Task: estimate the r²SCAN+rVV10 result for Pt_6 on β-Mo2N-structured tetragonal W2N(001), bare surface (lowest-energy isomer identified, without surface reaction) (remark: this method missed its lab check; rests on an intact structure that is metastable against reacting with the surface; the program warned about an electronic state; the slab's magnetism may be an artefact; a cluster changed between flat and heaped in this method; the surface is metastable, as it has a lower form).
Answer: −E_form per atom of the adsorbed cluster, relative to isolated adatoms (positive = stable) 0.02 eV, E_detach (one atom to an isolated adatom) 0.25 eV, E_f/atom, referenced to the bulk metal -0.50 eV, per-atom atomization energy of the supported cluster, to free atoms and the bare surface 6.61 eV, E_frag (4 + 2 atoms, fragments adsorbed) 2.08 eV and E_frag (3 + 3 atoms, fragments adsorbed) 1.78 eV

Q: What does RPBE give for an adsorbed zinc cluster of 3 atoms on the clean Ti-terminated TiN(111) surface (lowest-energy isomer identified, without surface reaction) (remark: the same calculation in r2SCAN+rVV10 missed its lab check; the slab's magnetism may be an artefact)?
A: The −E_form per atom of the adsorbed cluster, relative to isolated adatoms (positive = stable) is 0.08 eV, the E_f/atom, referenced to the bulk metal is -0.55 eV and the per-atom atomization energy of the supported cluster, to free atoms and the bare surface is 1.29 eV.

Task: estimate the r²SCAN+rVV10 result for Au_5 cluster adsorbed on W(110) (lowest-energy isomer identified, without surface reaction) (remark: this method missed its lab check).
Answer: −E_form per atom of the adsorbed cluster, relative to isolated adatoms (positive = stable) 0.05 eV, E_f/atom, referenced to the bulk metal -0.44 eV, per-atom atomization energy of the supported cluster, to free atoms and the bare surface 4.25 eV and E_frag (3 + 2 atoms, fragments adsorbed) 0.10 eV

Q: What does HSE06+D3(BJ)//r²SCAN+rVV10 give for In_2 on clean GaN(10-10) (lowest-energy isomer identified, without surface reaction) (remark: the same calculation in r2SCAN+rVV10 missed its lab check; the program warned about an electronic state)?
A: The −E_form per atom of the adsorbed cluster, relative to isolated adatoms (positive = stable) is 0.07 eV and the E_detach (one atom to an isolated adatom) is 0.15 eV.

Q: What does HSE06+D3(BJ)//r²SCAN+rVV10 give for a 4-atom platinum cluster supported on bare β-Si3N4(0001) (lowest-energy isomer identified, without surface reaction) (remark: the same calculation in r2SCAN+rVV10 missed its lab check; the surface is metastable, as it has a lower form)?
A: The −E_form per atom of the adsorbed cluster, relative to isolated adatoms (positive = stable) is 0.11 eV, the per-atom atomization energy of the supported cluster, to free atoms and the bare surface is 5.39 eV and the E_frag (2 + 2 atoms, fragments adsorbed) is -0.39 eV.

Q: What does PBEsol give for Ru_2 on clean InP(110) (best structure found, including reacted configurations) (remark: the same calculation in r2SCAN+rVV10 missed its lab check; an atom lies within the surface; may include a change of the surface itself; it reacts with the surface, and a lower structure may well be missing)?
A: The −E_form per atom of the adsorbed cluster, relative to isolated adatoms (positive = stable) is 0.86 eV.

Q: What does r²SCAN+rVV10 give for Au_2 cluster adsorbed on Cu(111) (lowest-energy isomer identified, without surface reaction) (remark: this method missed its lab check)?
A: The −E_form per atom of the adsorbed cluster, relative to isolated adatoms (positive = stable) is 0.04 eV, the E_detach (one atom to an isolated adatom) is 0.08 eV, the E_f/atom, referenced to the bulk metal is 0.32 eV and the per-atom atomization energy of the supported cluster, to free atoms and the bare surface is 3.50 eV.

Task: estimate the rev-vdW-DF2 result for a cluster of 3 Mn atoms on adsorbate-free Ge(100) in the p(2×2) buckled-dimer reconstruction (best structure found, including reacted configurations) (remark: the same calculation in r2SCAN+rVV10 missed its lab check; an atom lies within the surface; may include a change of the surface itself; it reacts with the surface, and a lower structure may well be missing).
Answer: −E_form per atom of the adsorbed cluster, relative to isolated adatoms (positive = stable) 0.33 eV

Q: What does PBEsol give for a 6-atom Cu cluster on fluorinated α-Al2O3(0001), with 15.3 bridging F per nm² (lowest form found, unreacted with the surface) (remark: the same calculation in r2SCAN+rVV10 missed its lab check)?
A: The −E_form per atom of the adsorbed cluster, relative to isolated adatoms (positive = stable) is 2.14 eV, the E_f/atom, referenced to the bulk metal is 1.92 eV, the per-atom atomization energy of the supported cluster, to free atoms and the bare surface is 2.15 eV, the E_frag (4 + 2 atoms, fragments adsorbed) is 3.08 eV and the E_frag (3 + 3 atoms, fragments adsorbed) is 4.19 eV.

Task: estimate the HSE06+D3(BJ)//r²SCAN+rVV10 result for a supported Ir cluster (2 atoms) on clean TiO2(110) in the rutile structure (lowest-energy isomer identified, without surface reaction) (remark: the same calculation in r2SCAN+rVV10 missed its lab check; depends on the slab's thickness).
Answer: −E_form per atom of the adsorbed cluster, relative to isolated adatoms (positive = stable) 1.31 eV, E_detach (one atom to an isolated adatom) 2.63 eV and per-atom atomization energy of the supported cluster, to free atoms and the bare surface 3.73 eV

Task: estimate the RPBE result for Rh_2 on clean NiAl(110) (lowest-energy isomer identified, without surface reaction) (remark: the same calculation in r2SCAN+rVV10 missed its lab check).
Answer: −E_form per atom of the adsorbed cluster, relative to isolated adatoms (positive = stable) 0.13 eV, E_detach (one atom to an isolated adatom) 0.27 eV, E_f/atom, referenced to the bulk metal 0.75 eV and per-atom atomization energy of the supported cluster, to free atoms and the bare surface 4.24 eV

Q: What does r²SCAN+rVV10 give for a 5-atom In cluster on bare monoclinic HfO2(-111) (lowest form found, unreacted with the surface) (remark: this method missed its lab check; a larger cell may hold a lower, longer shape; the flat form isn't level)?
A: The −E_form per atom of the adsorbed cluster, relative to isolated adatoms (positive = stable) is 0.54 eV, the E_detach (one atom to an isolated adatom) is 0.89 eV, the per-atom atomization energy of the supported cluster, to free atoms and the bare surface is 2.08 eV and the E_frag (3 + 2 atoms, fragments adsorbed) is 1.05 eV.

Task: estimate the r²SCAN+rVV10 result for a 5-atom Ni cluster on θ-TaN(0001) with a full layer of NH in the sites of the next N (lowest-energy isomer identified, without surface reaction) (remark: this method missed its lab check; a lower flat form between the capping groups may have been missed; a much lower form may have been missed; rests on an intact structure that is metastable against reacting with the surface; the program warned about an electronic state; the slab's magnetism may be an artefact; a cluster changed between flat and heaped in this method; the flat form may be barely stable, or a saddle; an idealized termination).
Answer: −E_form per atom of the adsorbed cluster, relative to isolated adatoms (positive = stable) 0.24 eV, E_detach (one atom to an isolated adatom) -0.07 eV, E_f/atom, referenced to the bulk metal 1.96 eV, per-atom atomization energy of the supported cluster, to free atoms and the bare surface 2.89 eV and E_frag (3 + 2 atoms, fragments adsorbed) 1.24 eV

Task: estimate the r²SCAN+rVV10 result for Al_6 cluster adsorbed on Pt(111) (lowest-energy isomer identified, without surface reaction) (remark: this method missed its lab check; rests on an intact structure that is metastable against reacting with the surface; the program warned about an electronic state).
Answer: −E_form per atom of the adsorbed cluster, relative to isolated adatoms (positive = stable) -0.17 eV, E_detach (one atom to an isolated adatom) -0.29 eV, E_f/atom, referenced to the bulk metal -1.37 eV, per-atom atomization energy of the supported cluster, to free atoms and the bare surface 5.11 eV and E_frag (3 + 3 atoms, fragments adsorbed) -0.45 eV

Q: What does rev-vdW-DF2 give for a cluster of 3 rhodium atoms on a (100)-oriented Si0.5Ge0.5 substrate whose (2×1) surface is passivated with one H per dimer atom (best structure found, including reacted configurations) (remark: the same calculation in r2SCAN+rVV10 missed its lab check; an atom lies within the surface; it reacts with the surface, and a lower structure may well be missing)?
A: The −E_form per atom of the adsorbed cluster, relative to isolated adatoms (positive = stable) is 0.19 eV, the E_f/atom, referenced to the bulk metal is 0.84 eV and the per-atom atomization energy of the supported cluster, to free atoms and the bare surface is 5.27 eV.

Task: estimate the rev-vdW-DF2 result for an Al cluster (n = 3) deposited on α-cristobalite SiO2(101) with 4.9 Q³ (single) silanols per nm² (lowest-energy isomer identified, without surface reaction) (remark: the same calculation in r2SCAN+rVV10 missed its lab check; rests on an intact structure that is metastable against reacting with the surface).
Answer: −E_form per atom of the adsorbed cluster, relative to isolated adatoms (positive = stable) 0.89 eV, E_detach (one atom to an isolated adatom) 1.74 eV, E_f/atom, referenced to the bulk metal 1.76 eV and per-atom atomization energy of the supported cluster, to free atoms and the bare surface 1.59 eV

Q: What does rev-vdW-DF2 give for Sn_2/ML-MoS2 (ML = monolayer) (lowest-energy isomer identified, without surface reaction) (remark: the same calculation in r2SCAN+rVV10 missed its lab check)?
A: The −E_form per atom of the adsorbed cluster, relative to isolated adatoms (positive = stable) is 0.83 eV and the E_detach (one atom to an isolated adatom) is 1.67 eV.

Q: What does PBEsol give for a 3-atom W cluster on Si(111), with one CH3 on each top Si atom (lowest form found, unreacted with the surface) (remark: the same calculation in r2SCAN+rVV10 missed its lab check; rests on an intact structure that is metastable against reacting with the surface)?
A: The −E_form per atom of the adsorbed cluster, relative to isolated adatoms (positive = stable) is 3.71 eV, the E_detach (one atom to an isolated adatom) is 5.45 eV, the E_f/atom, referenced to the bulk metal is 5.22 eV and the per-atom atomization energy of the supported cluster, to free atoms and the bare surface is 3.92 eV.

Task: estimate the RPBE result for Mo_4 cluster adsorbed on Rh(111) (lowest-energy isomer identified, without surface reaction) (remark: the same calculation in r2SCAN+rVV10 missed its lab check; rests on an intact structure that is metastable against reacting with the surface).
Answer: −E_form per atom of the adsorbed cluster, relative to isolated adatoms (positive = stable) 0.34 eV, E_detach (one atom to an isolated adatom) 0.43 eV, E_f/atom, referenced to the bulk metal 0.98 eV, per-atom atomization energy of the supported cluster, to free atoms and the bare surface 4.67 eV and E_frag (2 + 2 atoms, fragments adsorbed) 1.34 eV

Q: What does r²SCAN+rVV10 give for Ta3 cluster adsorbed on graphene (lowest-energy isomer identified, without surface reaction) (remark: this method missed its lab check)?
A: The −E_form per atom of the adsorbed cluster, relative to isolated adatoms (positive = stable) is 2.51 eV, the E_detach (one atom to an isolated adatom) is 4.59 eV, the E_f/atom, referenced to the bulk metal is 4.04 eV and the per-atom atomization energy of the supported cluster, to free atoms and the bare surface is 4.26 eV.

Q: What does HSE06+D3(BJ)//r²SCAN+rVV10 give for W_4/ML-MoSe2 (ML = monolayer) (lowest-energy isomer identified, without surface reaction) (remark: the same calculation in r2SCAN+rVV10 missed its lab check; rests on an intact structure that is metastable against reacting with the surface; the program warned about an electronic state)?
A: The −E_form per atom of the adsorbed cluster, relative to isolated adatoms (positive = stable) is 2.54 eV, the per-atom atomization energy of the supported cluster, to free atoms and the bare surface is 4.32 eV and the E_frag (2 + 2 atoms, fragments adsorbed) is 5.62 eV.

Q: What does PBEsol give for a cluster of 3 Au atoms on a single layer of 1T-HfS2 (lowest-energy isomer identified, without surface reaction) (remark: the same calculation in r2SCAN+rVV10 missed its lab check; rests on an intact structure that is metastable against reacting with the surface)?
A: The −E_form per atom of the adsorbed cluster, relative to isolated adatoms (positive = stable) is 0.53 eV and the E_detach (one atom to an isolated adatom) is 1.06 eV.

Task: estimate the RPBE result for Al_5 cluster adsorbed on Ru(0001) (lowest-energy isomer identified, without surface reaction) (remark: the same calculation in r2SCAN+rVV10 missed its lab check).
Answer: −E_form per atom of the adsorbed cluster, relative to isolated adatoms (positive = stable) 0.21 eV, E_f/atom, referenced to the bulk metal -0.78 eV, per-atom atomization energy of the supported cluster, to free atoms and the bare surface 3.94 eV and E_frag (3 + 2 atoms, fragments adsorbed) 0.52 eV

Q: What does PBEsol give for Sb_6 cluster adsorbed on Ta(110) (lowest-energy isomer identified, without surface reaction) (remark: the same calculation in r2SCAN+rVV10 missed its lab check)?
A: The −E_form per atom of the adsorbed cluster, relative to isolated adatoms (positive = stable) is 0.01 eV, the E_detach (one atom to an isolated adatom) is -0.18 eV, the per-atom atomization energy of the supported cluster, to free atoms and the bare surface is 4.82 eV, the E_frag (4 + 2 atoms, fragments adsorbed) is -0.09 eV and the E_frag (3 + 3 atoms, fragments adsorbed) is -0.13 eV.

Q: What does rev-vdW-DF2 give for W_5/ML-WS2 (ML = monolayer) (lowest-energy isomer identified, without surface reaction) (remark: the same calculation in r2SCAN+rVV10 missed its lab check; rests on an intact structure that is metastable against reacting with the surface)?
A: The −E_form per atom of the adsorbed cluster, relative to isolated adatoms (positive = stable) is 3.65 eV, the E_detach (one atom to an isolated adatom) is 4.37 eV, the E_f/atom, referenced to the bulk metal is 3.45 eV and the per-atom atomization energy of the supported cluster, to free atoms and the bare surface is 5.28 eV.

Task: estimate the r²SCAN+rVV10 result for a 5-atom Co cluster on single-layer hexagonal BN (lowest-energy isomer identified, without surface reaction) (remark: this method missed its lab check).
Answer: −E_form per atom of the adsorbed cluster, relative to isolated adatoms (positive = stable) 1.61 eV, E_detach (one atom to an isolated adatom) 2.54 eV, per-atom atomization energy of the supported cluster, to free atoms and the bare surface 2.36 eV and E_frag (3 + 2 atoms, fragments adsorbed) 3.06 eV

Task: estimate the RPBE result for a 6-atom Cu cluster on Mo(110) (lowest form found, unreacted with the surface) (remark: the same calculation in r2SCAN+rVV10 missed its lab check).
Answer: −E_form per atom of the adsorbed cluster, relative to isolated adatoms (positive = stable) 0.20 eV, E_detach (one atom to an isolated adatom) 0.29 eV, E_f/atom, referenced to the bulk metal -0.11 eV, per-atom atomization energy of the supported cluster, to free atoms and the bare surface 3.15 eV, E_frag (4 + 2 atoms, fragments adsorbed) 0.41 eV and E_frag (3 + 3 atoms, fragments adsorbed) 0.47 eV

Q: What does r²SCAN+rVV10 give for a cluster of 2 Ru atoms on a single layer of 1T-PtSe2 (lowest-energy isomer identified, without surface reaction) (remark: this method missed its lab check; rests on an intact structure that is metastable against reacting with the surface; its magnetic state differs between methods)?
A: The −E_form per atom of the adsorbed cluster, relative to isolated adatoms (positive = stable) is 0.06 eV, the E_detach (one atom to an isolated adatom) is 0.12 eV, the E_f/atom, referenced to the bulk metal is 3.58 eV and the per-atom atomization energy of the supported cluster, to free atoms and the bare surface is 3.09 eV.

Task: estimate the RPBE result for an adsorbed iridium cluster of 5 atoms on the clean W-terminated WC(0001) surface (lowest-energy isomer identified, without surface reaction) (remark: the same calculation in r2SCAN+rVV10 missed its lab check; a larger cell may hold a lower, longer shape).
Answer: −E_form per atom of the adsorbed cluster, relative to isolated adatoms (positive = stable) 0.19 eV, E_detach (one atom to an isolated adatom) 0.27 eV, E_f/atom, referenced to the bulk metal -0.26 eV, per-atom atomization energy of the supported cluster, to free atoms and the bare surface 6.79 eV and E_frag (3 + 2 atoms, fragments adsorbed) 0.62 eV

Task: estimate the RPBE result for Ag_3 cluster adsorbed on Ag(111) (lowest-energy isomer identified, without surface reaction) (remark: the same calculation in r2SCAN+rVV10 missed its lab check).
Answer: −E_form per atom of the adsorbed cluster, relative to isolated adatoms (positive = stable) 0.07 eV, E_detach (one atom to an isolated adatom) 0.16 eV, E_f/atom, referenced to the bulk metal 0.40 eV and per-atom atomization energy of the supported cluster, to free atoms and the bare surface 1.61 eV

Q: What does r²SCAN+rVV10 give for a 4-atom Ru cluster on bare TaC(100) (lowest form found, unreacted with the surface) (remark: this method missed its lab check; its magnetic state differs between methods)?
A: The −E_form per atom of the adsorbed cluster, relative to isolated adatoms (positive = stable) is 0.74 eV, the E_detach (one atom to an isolated adatom) is 0.93 eV, the E_f/atom, referenced to the bulk metal is 1.32 eV, the per-atom atomization energy of the supported cluster, to free atoms and the bare surface is 5.35 eV and the E_frag (2 + 2 atoms, fragments adsorbed) is 0.92 eV.

Q: What does rev-vdW-DF2 give for a cluster of 4 Rh atoms on a single layer of 1T-SnS2 (lowest-energy isomer identified, without surface reaction) (remark: the same calculation in r2SCAN+rVV10 missed its lab check; rests on an intact structure that is metastable against reacting with the surface; the flat form isn't level)?
A: The −E_form per atom of the adsorbed cluster, relative to isolated adatoms (positive = stable) is -0.42 eV, the E_f/atom, referenced to the bulk metal is 1.37 eV and the per-atom atomization energy of the supported cluster, to free atoms and the bare surface is 4.74 eV.